Simulation summary

formula	space group	system	method	remark	result
orthorhombic TiSi2 (titanium disilicide)	No. 70	P_Si, a shortest, b intermediate, c longest	r2SCAN + defect scattering theory	not checked against measurements	isotropic average of the dilute-limit defect resistivity per at.% 1.62 μΩ cm per at.%; dρ_0,a/dc (c → 0) 1.50 μΩ cm per at.%; residual resistivity increase per at.% of defects along [010], dilute limit 1.81 μΩ cm per at.%; out-of-plane (c-axis) residual resistivity per at.%, dilute limit 1.56 μΩ cm per at.%
CoSi2	Fm-3m	off-center Ta on Co's site	PBEsol + defect scattering theory	not checked against measurements	specific residual resistivity (dilute limit) 18.3 μΩ cm per at.%
orthorhombic NiSi (nickel monosilicide)	No. 62	In_Ni	r2SCAN + defect scattering theory	not checked against measurements; may not be converged with the cell's size	isotropic average of the dilute-limit defect resistivity per at.% 9.19 μΩ cm per at.%; dρ_0,a/dc (c → 0) 6.54 μΩ cm per at.%; residual resistivity increase per at.% of defects along [010], dilute limit 10.3 μΩ cm per at.%; out-of-plane (c-axis) residual resistivity per at.%, dilute limit 10.7 μΩ cm per at.%